| Formula | Symmetry | System | Theory | Result |
|---|---|---|---|---|
| cadmium indate | R3m, No. 160 | - | SevenNet-0 (machine-learned potential) | G_VRH 39.06 GPa; Young's modulus (Voigt–Reuss–Hill average) 106.4 GPa; elastic constant C11 191.3 GPa; elastic constant C12 103.2 GPa; elastic constant C13 94.84 GPa; elastic constant C33 192.5 GPa |
| ordered PtS1.25Te0.75 | Pm, No. 6 | strained +4.5% in shear between [100] and [010] | r²SCAN+rVV10 | calculated band gap 0.00 eV |
| Ag4Au4Al | Cm | +1% biaxial strain in the (001) plane | GGA-PBEsol | volume 16.7 Å³ per atom |
| Al5AgTi4 | P4/mmm, No. 123 | - | r²SCAN | E_f -0.38 eV/atom |